Computed values

At the r2SCAN meta-GGA level, a Ga atom (bonded to 4 O; to 5 O without the defect; 2.34 Å from the defect) at an O vacancy holding one H (charge +1; as H on metal; the missing O was bonded to 1 In, 1 Ga and 2 Zn; nearest metals Zn at 1.8 Å, Zn at 1.9 Å, In at 2.2 Å, Ga at 2.3 Å and Zn at 3.4 Å) in amorphous mixed oxide of indium, gallium and zinc in the atomic proportions 2:1:3 (remark: such values missed their lab check; a learned potential made the glass) shows a C_Q(⁷¹Ga) of -18.7 MHz and a quadrupolar asymmetry parameter ηQ of 0.55.

At the LAK on r2SCAN geometries level, a Ga atom (bonded to 5 O; 3.84 Å from the defect) at an O vacancy with one H 2.6 Å away (charge -1; as H on metal; the missing O was bonded to 1 In, 1 Ga and 2 Zn; the metals nearest to the vacant site are Ga at 1.6 Å, In at 1.7 Å, Zn at 2.2 Å, Zn at 2.3 Å and Zn at 3.6 Å) in amorphous mixed oxide of indium, gallium and zinc in the atomic proportions 2:1:1 (remark: such values missed their lab check; a learned potential made the glass; metals trap two of the electrons, and in HSE06 such forms are almost never as stable as charge +1; the sign means little, as η is near 1) shows a C_Q(⁷¹Ga) of 12.3 MHz.

According to HSE06 on r2SCAN geometries, a Ga atom (with a share of the trapped electrons; neighbours O at 1.86, 1.86 and 1.87 Å; nearest metal Zn at 2.53 Å; 1.71 Å from the defect) at an O vacancy with one H 2.1 Å away (charge -1; as H on metal; the missing O was bonded to 1 Ga and 3 Zn; the metals nearest to the vacant site are Ga at 1.7 Å, Zn at 1.8 Å, Zn at 2.0 Å, Zn at 2.6 Å and Zn at 2.7 Å) in amorphous InGaZnO4 (cooled at 270 K/ps) (remark: such values missed their lab check; a learned potential made the glass; it may ionize in a larger cell; metals trap two of the electrons, and in HSE06 such forms are almost never as stable as charge +1; includes a lasting rearrangement of the glass; the sign means little, as η is near 1) has a C_Q(⁷¹Ga) of 6.6 MHz and a quadrupolar asymmetry parameter ηQ of 0.64.

According to HSE06 on r2SCAN geometries, a Ga atom (bonded to 5 O; 3.75 Å from the defect) at an O vacancy (charge 0; the missing O was bonded to 2 In and 1 Zn; nearest metals In at 1.9 Å, Zn at 2.3 Å, Zn at 2.6 Å, In at 2.7 Å and Zn at 3.2 Å) in amorphous mixed oxide of indium, gallium and zinc in the atomic proportions 2:1:2 (remark: such values missed their lab check; a learned potential made the glass; it may ionize in a larger cell) has a C_Q(⁷¹Ga) of 22.3 MHz.